## ordered Ta1.5Nb1.5Pt(10-10) surface in R32, d_slab = 10.5 Å
HSE06 results
DOS within ~0.2 eV of E_F: 0.731 states/eV per atom

## Ni4Ag3In3 in P-3m1, neutral Ni vacancy (site 2 of 2), 30-atom cell
TM results
DOS within ~0.4 eV of E_F: 0.583 states/eV per atom

## AlZnAg2Sc4 in R-3m, point defect Al_{Sc}^× (8-fold site), 32-atom supercell, referenced to the pure elements
HSE06 results
remark: doubtful: it includes the strain energy of another functional's geometry
formation enthalpy: 0.6 eV

## CoPrGe3 in I4mm
r2SCAN results
theoretical band-gap energy: 0.0 eV